PBEsol gives a neutral As vacancy in HfNi7As2 (space group I4/mmm) (50-atom cell) a density of states within about 0.4 eV of the Fermi energy of 0.480 states/eV per atom.
MACE-MPA-0 (machine-learned potential) predicts that Fe3Nb3SO11 (space group P1) (far pair) (remark: not the ground state; doubtful) has a pairwise interaction energy ΔE_int (positive = repulsive) of 0.077 eV.
LDA gives the (100) surface of AgInGeO4 (space group I-4) (8.1 Å film) a VBM depth below vacuum of 7.20 eV.
PET-OMat-S+D3(BJ) (machine-learned potential) predicts that a neutral Mg self-interstitial in MgCdS2 (space group R3m, No. 160) (vs. pure elements, 32 atoms/cell) has a formation enthalpy of 1.53 eV.
r²SCAN predicts that LaNbSi3(11-20) surface (space group P63/mmc, No. 194) (6.2 Å thick film) has a vacuum work function of 4.50 eV.
r²SCAN gives Cr5MnRh6 (space group Cmmm, No. 65) (remark: not the ground state) a density of states within about 0.4 eV of the Fermi energy of 1.072 states/eV per atom, a spin polarisation of the electronic states near the Fermi level of 24.91 % and a largest local spin magnetic moment μ_spin of 3.452 μB.
PET-OMat-S (machine-learned potential) predicts that PtNi4CuAl4 (space group Amm2, No. 38) has an average volume per atom of 12.4 Å3/atom.
SevenNet-0 (machine-learned potential) gives BeHg3Te3S (space group R3m, No. 160) a highest Gamma-point phonon wavenumber of the calculated cell of 461.6 1/cm and an energy relative to the composition-weighted average of BeHg3Te4 and BeHg3S4 in their P-43m forms of 10.36 meV/atom.
PBEsol predicts that TiW2(001) surface (space group I4/mmm, No. 139) (9.5 Å thick film) has a surface energy σ of 4.62 J/m².
OFR2 predicts that an As atom occupying a N lattice site (next to 1 Ta and 5 Zr) in Zr5TaN6 (space group Pm, No. 6) (1 out of 12) has a density of states within about 0.4 eV of the Fermi energy of 0.340 states/eV per atom.
SCAN predicts that TlSe-type InGaTe2 (space group I4/mcm, No. 140) (remark: doubtful: it includes the strain energy of another functional's geometry) has an E_f of -0.30 eV per atom.
PBEsol predicts that a neutral Sc-on-Ge antisite defect in ScFeGe (space group P4/nmm, No. 129) (vs. pure elements, 24 atoms/cell) has a formation enthalpy of 2.79 eV.